Simulation summary

NaPuI4 in C2/m / r²SCAN+rVV10 / absolute value of the spin moment μS at the Pu site (SOC included) 4.74 μB
C15 Pd2Ca in Fd-3m, no. 227 / DFT-r2SCAN / mean Bader charge on calcium atoms 1.38 e / mean Bader charge on palladium atoms -0.69 e
monoclinic Ca2NaSbBr8 in P2/m, no. 10 / r²SCAN+rVV10 / formation energy relative to the convex hull 34 meV/atom / energy of cohesion 3.32 eV/atom / mass density 3.77 g/cc / formation energy per atom including spin-orbit coupling -1.630 eV/atom
La2GeTe in R-3m / r²SCAN+rVV10 / modulus of rigidity 33.8 GPa / tensile modulus 84.7 GPa / Poisson's ratio 0.25 / mass density 6.10 g/cc / modulus of hydrostatic compression 57.0 GPa / A^U 1.3
cubic CeAgCs2I6 in Fm-3m, no. 225 / r²SCAN+U / average QTAIM atomic volume of Cs 45.7 Å3 / average QTAIM atomic volume of Ag 20.6 Å3 / average QTAIM atomic volume of Ce 22.1 Å3 / average QTAIM atomic volume of I 54.1 Å3
TmCuS2 in Pnma / DFT-r2SCAN / average electron effective mass 0.76 m_0
monoclinic ordered Ta0.5Nb0.5O2 in C2/m, no. 12 / r²SCAN shifted to the HSE06 gap / calculated energy difference ΔE (absorption onset minus band gap) 0.31 eV / threshold energy for direct absorption of 10 per micrometer 1.36 eV / coefficient of direct absorption for 589 nm light 9.5 per μm / maximum theoretical PV efficiency for a 0.5-micrometer-thick absorber (direct absorption only) 21.4 %
Cd4ZnO5 in I4 / DFT-r2SCAN / average QTAIM atomic volume of Cd 13.7 Å3 / average QTAIM atomic volume of Zn 9.5 Å3 / average QTAIM atomic volume of O 12.0 Å3